Compound  Space group  Theory  Result  measured
orthorhombic CdAgAcSe$_3$  Cmcm  r2SCAN  ρ 7.22 g/cm^3; cohesive energy (E$_{coh}$) 3.69 eV/atom  -
orthorhombic WO$_2$F  Imma  r2SCAN+rVV10  ρ 6.80 g/cm^3; cohesive energy (E$_{coh}$) 6.20 eV/atom; N(E$_F$) 0.264 per eV per atom  -
tetragonal InCsSi$_2$S$_6$  I4/mcm  r2SCAN+rVV10  ρ 2.62 g/cm^3; ΔE vs. competing phases 405 meV per atom; cohesive energy (E$_{coh}$) 3.71 eV/atom  -
tetragonal In$_2$BaTe$_4$  I422  r2SCAN  ρ 5.39 g/cm^3; ΔE vs. competing phases 14 meV per atom; cohesive energy (E$_{coh}$) 3.24 eV/atom  -
rhombohedral ordered Na$_{0.2}$Li$_{0.8}$  R$\bar{3}$m  r2SCAN  ρ 0.69 g/cm^3; ΔE vs. competing phases 35 meV per atom; cohesive energy (E$_{coh}$) 1.44 eV/atom; N(E$_F$) 0.45 per eV per atom  -
tetragonal BeAc$_2$BaO$_5$  I4/mcm  PBEsol  ρ 8.53 g/cm^3  -
cubic AuCu$_4$Ti  F$\bar{4}$3m  r2SCAN  ρ 10.57 g/cm^3; cohesive energy (E$_{coh}$) 4.10 eV/atom; N(E$_F$) 0.776 per eV per atom  -
tetragonal BaMoO$_4$ (barium molybdate)  I4$_1$/amd  r2SCAN  ρ 4.30 g/cm^3; ΔE vs. competing phases 35 meV per atom; cohesive energy (E$_{coh}$) 5.90 eV/atom  BaMoO4 (I41/a): density = 4.975 g/cm³ (298 K)